Within WC, the (010) surface plane of monoclinic Ti₃VC₂N₂ (space group Cm) (7.4 Å film) is found to have a density of states within about 0.2 eV of the Fermi level of 0.453 states/eV per atom.
The (110) surface plane of tetragonal Ta₂Ru₃ intermetallic (space group I4/mmm) (8.9 Å film) was studied in PBEsol, where its density of states within about 0.2 eV of the Fermi level equals 0.981 states/eV per atom.
Within r²SCAN, the (100) surface plane of tetragonal MnFe₂Ni intermetallic (space group I4/mmm) (3.5 Å film) is found to have a density of states within about 0.2 eV of the Fermi level of 0.793 states/eV per atom, a spin polarisation near the Fermi level of -61.49 % and a largest spin moment on one atom of 4.005 μB.
tetragonal yttrium tantalum nitride Y₄TaN₅ (space group I4) was studied in r²SCAN, where its density of states within about 0.2 eV of the Fermi level equals 0.235 states/eV per atom.
Within r²SCAN, the (101̄0) surface plane of rhombohedral Sc₄RhPd₂Au intermetallic (space group R3̄m) (5.3 Å film) is found to have a density of states within about 0.2 eV of the Fermi level of 0.708 states/eV per atom.
Within HISS+SOC, a (110) film of MgIrZn (about 9 Å thick, with Cd for the outermost Mg) is found to have a density of states within about 0.2 eV of the Fermi level of 0.308 states/eV per atom.
Within MVS, the (100) surface plane of tetragonal lanthanum copper phosphide LaCu₂P₂ (space group I4/mmm) (7.7 Å film) is found to have a density of states within about 0.2 eV of the Fermi level of 0.291 states/eV per atom.
A (100) film of HfCuSi2 (about 7 Å thick, with Ni for the outermost Cu) was studied in r²SCAN, where its density of states within about 0.2 eV of the Fermi level equals 0.452 states/eV per atom.
The (112̄0) surface plane of rhombohedral molybdenum carbide Mo₂C (space group R3̄m) (10.4 Å film) was studied in PBEsol, where its density of states within about 0.2 eV of the Fermi level equals 0.855 states/eV per atom.
Within r²SCAN, the (101) surface plane of tetragonal La₅Ag₄Sn intermetallic (space group P4/mmm) (14.6 Å film) is found to have a density of states within about 0.2 eV of the Fermi level of 0.888 states/eV per atom.
The (110) surface plane of monoclinic ordered Hf₀.₅Ti₀.₅Ge₂ (space group C2/m) (11.8 Å film) was studied in HSEsol, where its density of states within about 0.2 eV of the Fermi level equals 0.454 states/eV per atom.
trigonal HfZr₃Sb₂P₂ (space group P3m1) was studied in PBEsol, where its density of states within about 0.2 eV of the Fermi level equals 0.234 states/eV per atom, its shear modulus (Hill average) equals 72.80 GPa, its Young's modulus (Hill average) equals 183.2 GPa, its elastic constant C11 equals 186.7 GPa, its elastic constant C12 equals 82.96 GPa and its elastic constant C13 equals 98.71 GPa.
A (100) film of Mg3Pt7 (about 14 Å thick ({110} on the underlying cubic axes), with Zn for the outermost Mg) was studied in HSE06, where its density of states within about 0.2 eV of the Fermi level equals 0.423 states/eV per atom.
The (112̄0) surface plane of hexagonal lanthanum silver silicide La₂AgSi₃ (space group P6̄m2) (6.3 Å film) was studied in HSE06, where its density of states within about 0.2 eV of the Fermi level equals 0.504 states/eV per atom.
The (110) surface plane of tetragonal Pd₈Sn intermetallic (space group I4/mmm) (11.7 Å film) was studied in PBEsol, where its density of states within about 0.2 eV of the Fermi level equals 1.102 states/eV per atom.
Within HSE06, tetragonal lithium palladium hydride LiPdH (space group P4/mmm) is found to have a density of states within about 0.2 eV of the Fermi level of 0.119 states/eV per atom.
The (101̄1) surface plane of rhombohedral Pt₃Ag₂ intermetallic (space group R3̄m) (9.6 Å film) was studied in r²SCAN, where its density of states within about 0.2 eV of the Fermi level equals 0.908 states/eV per atom.
Within r²SCAN, tetragonal Pt₅PdCu₄ intermetallic (space group P4/mmm) (remark: doubtful) is found to have a density of states within about 0.2 eV of the Fermi level of 1.007 states/eV per atom.
tetragonal palladium tin telluride Pd₅SnTe₂ (space group I4/mmm) was studied in HISS, where its density of states within about 0.2 eV of the Fermi level equals 0.313 states/eV per atom.
The (001) surface plane of orthorhombic La₃PSe₂ (space group Immm) (12.8 Å film) was studied in r²SCAN, where its density of states within about 0.2 eV of the Fermi level equals 0.479 states/eV per atom.
Within PBEsol+SOC, the (010) surface plane of orthorhombic gadolinium ruthenium boride GdRu₂B₂ (space group Fddd) (4.4 Å film) is found to have a density of states within about 0.2 eV of the Fermi level of 0.768 states/eV per atom, a largest spin moment on one atom of 6.737 μB and a largest orbital moment on one atom, in size of 0.073 μB.
Within r²SCAN, the (101̄0) surface plane of hexagonal UHg₂ intermetallic (space group P6/mmm) (8.8 Å film) is found to have a density of states within about 0.2 eV of the Fermi level of 0.842 states/eV per atom, a spin polarisation near the Fermi level of 42.79 % and a largest spin moment on one atom of 3.262 μB.
Within HSE06, the (100) surface of CoNi4Si10 (space group I4/m) (8.5 Å film) is found to have a density of states within about 0.2 eV of the Fermi level of 0.203 states/eV per atom.
Within r²SCAN, tetragonal ordered Hf₀.₅Zr₀.₅Ga (space group I4₁md) is found to have a density of states within about 0.2 eV of the Fermi level of 0.463 states/eV per atom, a shear modulus (Hill average) of 85.45 GPa, a Young's modulus (Hill average) of 209.6 GPa, an elastic constant C11 of 212.8 GPa, an elastic constant C12 of 91.76 GPa and an elastic constant C13 of 64.21 GPa.